Calculated properties

Calculations on Sc4InN5 [Immm] with PBE (remark: doubtful) yield a static dielectric constant ε$_{0}$ of 51.
Measurements on GaSe (phase not stated) find an electron affinity of 3.35 eV. Calculations on an atomically thin sheet of 3R-GaSe (3 ML) with r2SCAN+D4 yield a conduction band minimum below the vacuum level of 3.7 eV.